Simulation summary

SevenNet-0 (machine-learned potential) gives N2 Sc1 Y1 [P4/nmm] an elastic modulus C44 of 100.6 GPa, a Poisson's ratio (Hill) of 0.265, a polycrystalline longitudinal sound velocity of 7.891 km/s, a v_t (polycrystal) of 4.464 km/s and a Θ_D (elastic) of 624.3 K.